Relaxed structures from a DFT study of the reaction (O)2Si(OEt)2* + H2O → (O)2Si(OH)(OEt)* + EtOH (co-reactant's ligand exchange; following O-H* + Si(OEt)4 → O-Si(OEt)3* + EtOH and then O-H* + O-Si(OEt)3* → (O)2Si(OEt)2* + EtOH; the grafted Si is bonded to two O of the surface) on amorphous SiO2 with 4.1 OH per nm²

They can include metastable forms, forms that only their symmetry keeps from distorting, and reference structures, such as a clean host or a free molecule. Many lattices were held, and may come from another functional. Learned potentials proposed many of the starting structures, and made any amorphous part.

A slab (2 C, 16 H, 62 O and 30 Si atoms), relaxed in r2SCAN+rVV10 with the first 34 atoms held:
110
Lattice="12.0481 0 0 -0.1842 12.0409 0 0 0 27.5" pbc="T T F"
H 6.495 8.504 6
H 1.397 2.37 6.221
H 5.891 4.253 6.189
H 11.44 11.547 6.235
O 0.269 11.591 6.618
O 0.771 2.226 6.933
O 8.161 3.645 7.092
H 10.633 4.226 7.212
Si 6.606 3.958 7.436
Si 6.571 8.685 7.449
Si 0.771 0.764 7.654
O 7.192 10.182 7.743
H 2.94 4.14 7.884
Si 9.444 3.98 8.027
O 5.941 2.668 8.148
O 7.549 7.546 8.092
O 5.076 8.57 8.086
O 2.237 0.405 8.21
O 6.488 5.182 8.481
O 9.145 0.083 8.704
O 11.695 0.874 8.784
O 9.067 5.368 8.81
O 3.884 10.753 8.875
O 9.703 2.679 8.951
Si 7.654 6.183 8.968
Si 7.948 10.878 9
Si 3.326 0.06 9.347
Si 10.2 1.178 9.301
Si 4.285 9.267 9.312
O 8.806 9.659 9.647
O 2.968 8.441 9.835
O 6.863 11.426 10.101
O 5.329 9.28 10.562
O 2.308 11.819 10.685
Si 3.01 4.297 9.33
O 3.002 5.894 9.461
O 4.471 1.165 9.659
Si 5.361 2.519 9.667
O 4.382 3.752 9.988
O 1.804 3.593 10.156
O 7.321 6.412 10.538
Si 2.848 7.021 10.576
O 6.527 2.628 10.804
O 10.343 1.091 10.902
Si 9.204 9.476 11.215
O 1.408 6.792 11.291
O 10.689 10 11.502
O 11.73 3.273 11.552
O 4.137 7.027 11.576
Si 1.299 3.314 11.674
O 9.002 7.96 11.707
Si 7.11 11.488 11.704
O 9.043 3.186 11.754
Si 10.45 2.361 11.912
Si 4.961 8.401 11.911
Si 7.613 2.442 11.994
Si 7.658 7.084 11.962
Si 2.016 0.288 12.143
O 7.951 0.866 12.051
O 8.187 10.365 12.104
O 1.959 1.921 12.219
O 0.337 11.796 12.376
O 6.409 7.994 12.493
O 1.693 4.577 12.648
O 5.866 11.305 12.72
Si 1.184 6.126 12.762
O 3.969 9.257 12.849
Si 11.434 10.581 12.815
O 7.949 6.051 13.173
O 0.252 9.323 13.347
O 2.78 11.631 13.264
O 10.697 1.829 13.403
O 11.719 6.152 13.367
O 7.142 2.786 13.511
O 1.975 7.18 13.727
O 10.373 11.223 13.884
Si 3.379 10.285 13.956
Si 1.188 8.471 14.368
Si 5.962 11.27 14.371
Si 10.324 0.694 14.492
H 8.039 10.431 14.53
Si 8.284 6.502 14.708
O 9.713 7.294 14.681
O 8.759 0.96 14.842
Si 7.39 1.847 14.835
Si 11.195 6.663 14.835
O 6.231 0.734 14.919
O 2.295 9.513 14.888
O 7.148 10.268 14.866
O 4.587 10.673 14.939
H 7.041 8.338 15.162
O 7.14 7.397 15.387
O 0.157 7.798 15.427
O 8.506 5.174 15.633
O 11.263 0.803 15.792
O 11.116 5.419 15.866
H 7.359 3.733 15.976
O 7.302 2.779 16.153
H 11.169 1.642 16.271
Si 9.803 4.795 16.596
O 10.015 3.188 16.656
H 9.186 2.72 16.851
H 10.596 7.851 17.632
H 8.254 6.931 17.754
O 9.55 5.335 18.085
C 9.021 6.615 18.471
C 10.116 7.649 18.593
H 9.695 8.588 18.96
H 10.883 7.316 19.295
H 8.53 6.455 19.434

A slab (2 C, 16 H, 62 O and 30 Si atoms), relaxed in r2SCAN+rVV10 with the first 34 atoms held:
110
Lattice="12.0481 0 0 -0.1842 12.0409 0 0 0 27.5" pbc="T T F"
H 6.495 8.504 6
H 1.397 2.37 6.221
H 5.891 4.253 6.189
H 11.44 11.547 6.235
O 0.269 11.591 6.618
O 0.771 2.226 6.933
O 8.161 3.645 7.092
H 10.633 4.226 7.212
Si 6.606 3.958 7.436
Si 6.571 8.685 7.449
Si 0.771 0.764 7.654
O 7.192 10.182 7.743
H 2.94 4.14 7.884
Si 9.444 3.98 8.027
O 5.941 2.668 8.148
O 7.549 7.546 8.092
O 5.076 8.57 8.086
O 2.237 0.405 8.21
O 6.488 5.182 8.481
O 9.145 0.083 8.704
O 11.695 0.874 8.784
O 9.067 5.368 8.81
O 3.884 10.753 8.875
O 9.703 2.679 8.951
Si 7.654 6.183 8.968
Si 7.948 10.878 9
Si 3.326 0.06 9.347
Si 10.2 1.178 9.301
Si 4.285 9.267 9.312
O 8.806 9.659 9.647
O 2.968 8.441 9.835
O 6.863 11.426 10.101
O 5.329 9.28 10.562
O 2.308 11.819 10.685
Si 3.009 4.297 9.33
O 3 5.893 9.462
O 4.472 1.165 9.66
Si 5.361 2.519 9.666
O 4.381 3.752 9.988
O 1.803 3.592 10.156
O 7.321 6.412 10.539
Si 2.848 7.022 10.577
O 6.528 2.629 10.803
O 10.344 1.091 10.902
Si 9.204 9.475 11.215
O 1.409 6.794 11.294
O 10.69 9.997 11.498
O 11.73 3.273 11.556
O 4.137 7.027 11.576
Si 1.299 3.314 11.675
O 9.001 7.96 11.709
Si 7.11 11.488 11.703
O 9.043 3.185 11.758
Si 10.451 2.36 11.915
Si 4.96 8.401 11.911
Si 7.612 2.442 11.994
Si 7.657 7.083 11.964
Si 2.016 0.287 12.143
O 7.95 0.866 12.05
O 8.188 10.366 12.104
O 1.959 1.921 12.219
O 0.338 11.795 12.376
O 6.408 7.994 12.494
O 1.695 4.577 12.648
O 5.866 11.303 12.719
Si 1.186 6.126 12.764
O 3.967 9.257 12.848
Si 11.435 10.578 12.811
O 7.946 6.05 13.176
O 0.254 9.321 13.343
O 2.781 11.632 13.264
O 10.699 1.825 13.405
O 11.721 6.152 13.368
O 7.139 2.785 13.51
O 1.976 7.18 13.73
O 10.37 11.218 13.879
Si 3.378 10.285 13.955
Si 1.188 8.472 14.369
Si 5.962 11.267 14.369
Si 10.322 0.687 14.49
H 8.037 10.421 14.516
Si 8.286 6.497 14.711
O 9.714 7.293 14.677
O 8.756 0.956 14.836
Si 7.388 1.844 14.831
Si 11.196 6.665 14.836
O 6.229 0.732 14.917
O 2.294 9.515 14.888
O 7.149 10.266 14.863
O 4.587 10.67 14.938
H 7.042 8.329 15.174
O 7.146 7.39 15.4
O 0.155 7.802 15.428
O 8.514 5.168 15.632
O 11.255 0.785 15.795
O 11.119 5.422 15.867
H 7.36 3.728 15.975
O 7.304 2.774 16.151
H 11.165 1.621 16.279
O 10.011 3.174 16.649
Si 9.812 4.782 16.592
H 9.174 2.711 16.825
H 9.388 7.338 17.552
O 9.581 5.322 18.087
H 7.11 6.448 18.06
C 9.222 6.676 18.414
C 7.784 6.743 18.866
H 9.906 6.995 19.206
H 7.531 7.764 19.163
H 7.626 6.083 19.722

A slab (2 C, 16 H, 62 O and 30 Si atoms), relaxed in r2SCAN+rVV10 with the first 34 atoms held:
110
Lattice="12.0481 0 0 -0.1842 12.0409 0 0 0 27.5" pbc="T T F"
H 6.495 8.504 6
H 1.397 2.37 6.221
H 5.891 4.253 6.189
H 11.44 11.547 6.235
O 0.269 11.591 6.618
O 0.771 2.226 6.933
O 8.161 3.645 7.092
H 10.633 4.226 7.212
Si 6.606 3.958 7.436
Si 6.571 8.685 7.449
Si 0.771 0.764 7.654
O 7.192 10.182 7.743
H 2.94 4.14 7.884
Si 9.444 3.98 8.027
O 5.941 2.668 8.148
O 7.549 7.546 8.092
O 5.076 8.57 8.086
O 2.237 0.405 8.21
O 6.488 5.182 8.481
O 9.145 0.083 8.704
O 11.695 0.874 8.784
O 9.067 5.368 8.81
O 3.884 10.753 8.875
O 9.703 2.679 8.951
Si 7.654 6.183 8.968
Si 7.948 10.878 9
Si 3.326 0.06 9.347
Si 10.2 1.178 9.301
Si 4.285 9.267 9.312
O 8.806 9.659 9.647
O 2.968 8.441 9.835
O 6.863 11.426 10.101
O 5.329 9.28 10.562
O 2.308 11.819 10.685
Si 3.009 4.298 9.33
O 3.004 5.894 9.459
O 4.472 1.164 9.659
Si 5.359 2.519 9.664
O 4.38 3.75 9.989
O 1.802 3.595 10.156
O 7.322 6.413 10.538
Si 2.849 7.021 10.575
O 6.53 2.63 10.795
O 10.342 1.092 10.903
Si 9.202 9.477 11.217
O 1.408 6.791 11.288
O 10.684 10.005 11.508
O 11.73 3.272 11.553
O 4.138 7.026 11.575
Si 1.299 3.315 11.675
O 9.001 7.961 11.71
Si 7.107 11.489 11.703
O 9.043 3.185 11.762
Si 10.451 2.36 11.916
Si 4.96 8.401 11.911
O 7.948 0.867 12.048
Si 7.61 2.443 11.989
Si 7.657 7.083 11.964
Si 2.016 0.288 12.143
O 8.184 10.366 12.107
O 1.961 1.922 12.218
O 0.336 11.799 12.376
O 6.408 7.995 12.493
O 1.693 4.578 12.648
O 5.863 11.306 12.72
Si 1.183 6.128 12.759
O 3.968 9.258 12.848
Si 11.434 10.585 12.819
O 7.946 6.047 13.172
O 0.251 9.326 13.349
O 2.778 11.63 13.265
O 10.701 1.829 13.407
O 11.717 6.158 13.359
O 7.12 2.785 13.499
O 1.974 7.183 13.724
O 10.379 11.23 13.895
Si 3.375 10.282 13.956
Si 1.184 8.47 14.369
Si 5.957 11.265 14.37
Si 10.315 0.699 14.498
H 8.026 10.401 14.487
Si 8.28 6.491 14.711
O 9.71 7.28 14.684
O 8.745 0.969 14.825
Si 7.373 1.845 14.818
Si 11.195 6.658 14.833
O 6.218 0.731 14.92
O 2.293 9.511 14.889
O 7.146 10.267 14.863
O 4.583 10.669 14.94
H 7.037 8.323 15.184
O 7.13 7.377 15.39
O 0.155 7.793 15.426
O 8.502 5.149 15.621
O 11.218 0.824 15.821
O 11.126 5.391 15.839
H 7.364 3.741 15.929
O 7.297 2.791 16.132
H 11.081 1.643 16.323
Si 9.809 4.836 16.601
H 9.052 2.787 16.768
O 9.925 3.225 16.776
H 7.006 6.18 17.836
O 9.673 5.627 17.994
C 7.484 6.302 18.81
H 8.331 4.313 18.901
H 7.814 7.34 18.896
C 8.653 5.36 18.974
H 6.739 6.11 19.587
H 9.128 5.488 19.95

A slab (2 C, 16 H, 62 O and 30 Si atoms), relaxed in r2SCAN+rVV10 with the first 34 atoms held:
110
Lattice="12.0481 0 0 -0.1842 12.0409 0 0 0 27.5" pbc="T T F"
H 6.495 8.504 6
H 1.397 2.37 6.221
H 5.891 4.253 6.189
H 11.44 11.547 6.236
O 0.269 11.59 6.618
O 0.771 2.226 6.933
O 8.161 3.645 7.092
H 10.634 4.226 7.212
Si 6.606 3.958 7.436
Si 6.571 8.685 7.449
Si 0.771 0.764 7.654
O 7.192 10.182 7.744
H 2.94 4.14 7.884
Si 9.444 3.98 8.027
O 5.941 2.668 8.148
O 7.549 7.546 8.092
O 5.076 8.57 8.086
O 2.237 0.405 8.21
O 6.488 5.182 8.481
O 9.145 0.083 8.704
O 11.695 0.874 8.784
O 9.067 5.368 8.81
O 3.884 10.753 8.875
O 9.703 2.679 8.951
Si 7.654 6.183 8.968
Si 7.948 10.878 9
Si 3.326 0.06 9.346
Si 10.2 1.178 9.301
Si 4.285 9.267 9.312
O 8.806 9.659 9.647
O 2.968 8.441 9.835
O 6.863 11.426 10.101
O 5.329 9.28 10.562
O 2.308 11.819 10.685
Si 3.009 4.297 9.33
O 3 5.893 9.463
O 4.472 1.165 9.66
Si 5.361 2.519 9.667
O 4.381 3.751 9.989
O 1.803 3.592 10.156
O 7.32 6.412 10.538
Si 2.847 7.022 10.578
O 6.528 2.629 10.803
O 10.346 1.092 10.902
Si 9.203 9.476 11.215
O 1.409 6.794 11.296
O 10.688 9.999 11.501
O 11.732 3.275 11.556
O 4.137 7.027 11.577
Si 1.301 3.314 11.675
O 9.001 7.96 11.708
Si 7.11 11.489 11.703
O 9.045 3.186 11.757
Si 10.453 2.361 11.914
Si 4.96 8.401 11.911
O 7.953 0.866 12.049
Si 7.614 2.442 11.994
Si 7.656 7.084 11.962
Si 2.016 0.287 12.143
O 8.186 10.365 12.105
O 1.96 1.921 12.219
O 0.338 11.795 12.378
O 6.408 7.996 12.494
O 1.7 4.576 12.648
O 5.866 11.308 12.72
Si 1.188 6.124 12.766
O 3.968 9.258 12.849
Si 11.434 10.58 12.814
O 7.943 6.051 13.174
O 0.253 9.321 13.344
O 2.782 11.633 13.264
O 10.699 1.826 13.404
O 11.726 6.143 13.375
O 7.142 2.785 13.51
O 1.977 7.181 13.731
O 10.372 11.221 13.883
Si 3.379 10.286 13.956
Si 1.188 8.473 14.369
Si 5.963 11.271 14.37
Si 10.323 0.691 14.492
H 8.037 10.423 14.509
Si 8.284 6.506 14.707
O 9.716 7.293 14.668
O 8.758 0.96 14.84
Si 7.389 1.847 14.834
Si 11.197 6.663 14.839
O 6.231 0.734 14.921
O 2.294 9.517 14.888
O 7.151 10.27 14.863
O 4.588 10.672 14.938
H 7.047 8.348 15.164
O 7.148 7.408 15.392
O 0.156 7.802 15.428
O 8.502 5.181 15.637
O 11.257 0.795 15.797
O 11.112 5.428 15.879
H 7.364 3.735 15.968
O 7.301 2.782 16.149
H 11.17 1.634 16.276
Si 9.796 4.806 16.604
O 10.014 3.199 16.663
H 9.187 2.728 16.859
H 10.027 7.974 17.296
H 7.968 6.697 17.905
O 9.537 5.349 18.092
C 9.795 7.765 18.344
C 8.886 6.566 18.49
H 9.305 8.651 18.755
H 10.733 7.607 18.88
H 8.603 6.42 19.535

A slab (2 C, 16 H, 62 O and 30 Si atoms), relaxed in r2SCAN+rVV10 with the first 34 atoms held:
110
Lattice="12.0481 0 0 -0.1842 12.0409 0 0 0 27.5" pbc="T T F"
H 6.495 8.504 6
H 1.397 2.37 6.221
H 5.891 4.253 6.189
H 11.44 11.547 6.235
O 0.269 11.591 6.618
O 0.771 2.226 6.933
O 8.161 3.645 7.092
H 10.633 4.226 7.212
Si 6.606 3.958 7.436
Si 6.571 8.685 7.449
Si 0.771 0.764 7.654
O 7.192 10.182 7.743
H 2.94 4.14 7.884
Si 9.444 3.98 8.027
O 5.941 2.668 8.148
O 7.549 7.546 8.092
O 5.076 8.57 8.086
O 2.237 0.405 8.21
O 6.488 5.182 8.481
O 9.145 0.083 8.704
O 11.695 0.874 8.784
O 9.067 5.368 8.81
O 3.884 10.753 8.875
O 9.703 2.679 8.951
Si 7.654 6.183 8.968
Si 7.948 10.878 9
Si 3.326 0.06 9.347
Si 10.2 1.178 9.301
Si 4.285 9.267 9.312
O 8.806 9.659 9.647
O 2.968 8.441 9.835
O 6.863 11.426 10.101
O 5.329 9.28 10.562
O 2.308 11.819 10.685
Si 3.017 4.3 9.329
O 3.016 5.896 9.457
O 4.47 1.164 9.659
Si 5.363 2.515 9.666
O 4.385 3.749 9.99
O 1.808 3.604 10.156
O 7.323 6.412 10.539
Si 2.852 7.021 10.574
O 6.534 2.615 10.795
O 10.352 1.1 10.903
Si 9.194 9.472 11.217
O 1.41 6.792 11.282
O 11.732 3.292 11.545
O 10.673 10.017 11.502
O 4.137 7.028 11.579
Si 1.301 3.327 11.674
O 9.001 7.957 11.714
Si 7.107 11.492 11.703
O 9.04 3.191 11.753
Si 10.452 2.381 11.901
Si 4.963 8.401 11.913
O 7.97 0.862 12.042
Si 7.612 2.437 11.995
Si 7.659 7.073 11.97
Si 2.013 0.297 12.14
O 8.173 10.357 12.108
O 1.957 1.931 12.215
O 0.327 11.818 12.375
O 6.409 7.988 12.497
O 1.691 4.587 12.652
O 5.861 11.319 12.716
Si 1.181 6.138 12.756
O 3.969 9.262 12.847
Si 11.422 10.604 12.808
O 7.949 6.032 13.173
O 0.241 9.353 13.346
O 2.772 11.637 13.261
O 10.71 1.858 13.4
O 11.715 6.174 13.352
O 7.123 2.78 13.496
O 1.967 7.202 13.716
O 10.352 11.249 13.881
Si 3.378 10.291 13.951
Si 1.178 8.489 14.358
H 7.999 10.354 14.398
Si 5.959 11.276 14.369
Si 10.275 0.728 14.457
Si 8.291 6.455 14.717
O 9.702 7.285 14.67
O 8.736 1.009 14.84
Si 11.192 6.674 14.828
O 7.147 10.265 14.846
O 6.221 0.731 14.924
Si 7.343 1.887 14.861
O 2.286 9.529 14.882
O 4.583 10.676 14.936
H 7.019 8.269 15.174
O 7.139 7.335 15.408
O 0.14 7.829 15.414
O 8.556 5.133 15.636
O 11.248 0.991 15.739
O 11.147 5.431 15.851
O 7.128 2.819 16.138
H 7.454 3.728 16.055
H 10.666 2.692 16.401
H 11.176 0.415 16.505
Si 9.851 4.817 16.639
O 10.036 3.248 16.881
H 9.789 8.12 17.19
H 7.886 6.65 17.843
O 9.593 5.489 18.071
C 9.588 7.92 18.246
C 8.811 6.634 18.429
H 9.01 8.76 18.64
H 10.54 7.872 18.778
H 8.543 6.494 19.479
